First-principles data

AuPd2Ca3 [P4/mmm, no. 123] / DFT (r2SCAN) / interband imaginary permittivity ε″ at 0.5 eV 16 / interband imaginary permittivity ε″ at 0.75 eV 39 / interband imaginary permittivity ε″ at 1 eV 52 / interband imaginary permittivity ε″ at 1.25 eV 36 / interband imaginary permittivity ε″ at 1.5 eV 15 / interband imaginary permittivity ε″ at 2 eV 6.2
Ir2TaHfSr [I-4m2, no. 119] / DFT (r2SCAN) / density of states at the Fermi level 0.60 per eV per atom
ZnMgBa [C2/m, no. 12] / DFT (r2SCAN) / interband imaginary permittivity ε″ at 3 eV 7.3 / interband imaginary permittivity ε″ at 5 eV 2.6
LiK3Rb2I6 [C2/m, no. 12] / r2SCAN+rVV10 / volume 42.2 Å³ per atom